Calculated properties

Calculations on gaseous Ti(SiH3)(NMe2)3 (name: tris(dimethylamido)(silyl)titanium) with ωB97M-V//ωB97X-D3(BJ) yield a root-mean-square radius of the orbital emptied by vertical ionization of 1.7 Å.